Calculated properties

PBEsol run on B₅N₂Sb₃ in Cm finished: V/N = 13 Å^3/atom
r2SCAN run on Co₆CrMn₃Nb₂ in C2/m finished: V/N = 13 Å^3/atom